| crystal | space group | case | theory | remark | result |
|---|---|---|---|---|---|
| Ni3Co4Mo | I4/mmm | at 6 GPa | PBEsol | - | volume 10.6 Å³/atom |
| Mo2V | P2_1/m | - | r2SCAN | - | density ρ 9.041 g/cm^3; mean nearest-neighbor separation 2.604 Å; a-axis length 2.712 Å; lattice parameter b 4.376 Å; length of lattice vector c 7.517 Å; interaxial angle β in the conventional cell 90.42 degrees |
| MnPbBaO4 | I4mm | - | r2SCAN | - | density ρ 7.777 g/cm^3; mean nearest-neighbor separation 2.114 Å; a-axis length 3.856 Å; length of lattice vector c 13.31 Å; average of the 9 shortest interatomic distances from the Pb site 2.693 Å |
| NiSn2SrF8 | P2/m | at the lattice parameters of SrCo2NiF8 | SOGGA | - | hole effective mass (harmonic mean over directions) 1.448 m_0; maximum site-projected spin moment 1.599 μB |
| MoHf3N3 | R3m | at 3 GPa | PBEsol | - | volume 12.3 Å³/atom |
| HgRb2Se2 | C2/m | at the lattice parameters of Cs2HgSe2 | r2SCAN+D4 | doubtful: a control may not isolate what it is meant to, or may not be quite as described | m_e* 0.38 m_0 |
| Mg6Cr | Fm-3m | - | PBEsol | not the ground state | volume 22.7 Å³/atom |
| ZnCd3S2Te2 | Pmm2 | - | PBEsol | - | m_e* 0.07 m_0 |
| Cu3AgTiTe4 | I222 | -2.4% biaxial strain in the (001) plane | r2SCAN | - | longest Ti bond length in the first coordination shell 3.043 Å; strain along the (001) plane normal 2.550 % |
| PtSn2VS8 | P2/m | - | r2SCAN+rVV10 | - | formation energy -0.62 eV/atom |
| Sc4TiAsTe2 | P2/m | - | PBEsol | not the ground state; without LO-TO splitting | highest optical phonon frequency at Γ 261 1/cm |
| Sc4PtAuAg6 | I4mm | - | r2SCAN+rVV10+SOC | - | volume 18.0 Å³/atom |
| AgCsC2 | P4_2/mmc | - | PET-OMat-S+D3(BJ) (machine-learned potential) | - | shear modulus (VRH average) 9.60 GPa; Young's modulus (Voigt–Reuss–Hill average) 25.08 GPa; C11 132.1 GPa; C12 3.76 GPa; C13 3.89 GPa; C33 10.59 GPa |
| Ti4PtS10 | C2/m | - | r2SCAN+rVV10 | - | formation energy -1.35 eV/atom |
| Rh7Au | Fm-3m | uniaxial [110] strain of -1.2% | r2SCAN | - | calculated E_gap 0.00 eV |
| lanthanum strontium aluminate | I4mm | - | WC | - | m_e* 0.66 m_0 |
| MnTiHfSr3O9 | P3m1 | - | mTASK | - | total magnetic moment per atom 0.20 Bohr magnetons per atom |
| PbGeTeO6 | P312 | - | r2SCAN | - | Debye temperature from elastic constants 390.9 K |
| Al2InN2P | P3m1 | - | PET-OMAD-S (machine-learned potential) | - | C44 46.88 GPa; Poisson's ratio (Hill) 0.323; H_V (empirical estimate) 7.289 GPa; polycrystalline longitudinal elastic wave velocity v_l 6.663 km/s; v_t (polycrystal) 3.407 km/s; Debye temperature from elastic constants 459.1 K |
| MgCdZn4Te6 | P3m1 | - | PBEsol | - | m_e* 0.09 m_0 |
| SnPbIn2Rb2 | P4mm | - | TM | - | real part of the complex refractive index at 589 nm 3.444; real part of the complex refractive index at 193 nm 0.382; imaginary part of the refractive index at 193 nm 1.269 |
| silver gallium disulfide | P3m1 | +3% strain along [11-20], no Poisson relaxation | LDA | doubtful | hole effective mass (harmonic mean over directions) 0.543 m_0 |
| CuLu3O6 | P-1 | uniaxial [010] strain of -3% | HSE06 | - | calculated E_gap 1.64 eV |
| ordered In0.6Al0.4P | R3m | - | PBEsol | - | volume 23.3 Å³/atom |